Calculated properties

| Compound | Symmetry | System | Method | Result |
|---|---|---|---|---|
| MnCrO4H2 | #1 | - | r²SCAN+U | magnetization M 0.00 μ_B/atom |
| sodium nickel oxide Na3NiO3 | #36 | double counting: following, kelvin: 600 | PBEsol+DMFT at 600 K | magnetic-ion character at the poorer band edge in DMFT, set to 0 if gapless or if a wide band determines the gap 69 % |
| EuK2IO6 | #225 | - | DFT (r2SCAN) | crystal density 5.21 g cm⁻³; formation energy with respect to competing phases -65 meV per atom; cohesive energy per atom 3.91 eV/atom |
| sodium actinium chloride NaAcCl4 | #88 | - | DFT (PBE) | calculated Eg 5.37 eV |
| orthorhombic AlGdO3 | - | - | DFT (PBE) | magnetization M 0.00 μ_B/atom |
| LiNaS2O7 | #1 | - | DFT (r2SCAN) | enthalpy of formation -1.73 eV/atom |
| perovskite HfCdO3 | - | - | hybrid DFT (HSE06) | magnetization M 0.00 μ_B/atom |
| Li2MgSnS4 | P21/c | - | HSE06 with spin-orbit coupling | calculated Eg 3.44 eV |